Computed values

Task: estimate the DFT (r2SCAN) result for Pd2CuAu3In3 in P-62m.
Answer: B0 124 GPa